DFT results

CdSe (F-43m), in shear on (111) along [1-10], other stresses relaxed
functional: r²SCAN
Cd-Se bond length (most elongated bond of this type) under a shear strain of 0%: 2.654 Å
Cd-Se bond length (most elongated bond of this type) under a shear strain of 1.4%: 2.654 Å
Cd-Se bond length (most elongated bond of this type) under a shear strain of 3.5%: 2.655 Å
Cd-Se bond length (most elongated bond of this type) under a shear strain of 7%: 2.657 Å
Cd-Se bond length (most elongated bond of this type) under a shear strain of 10.5%: 2.660 Å
Cd-Se bond length (most elongated bond of this type) under a shear strain of 14%: 2.664 Å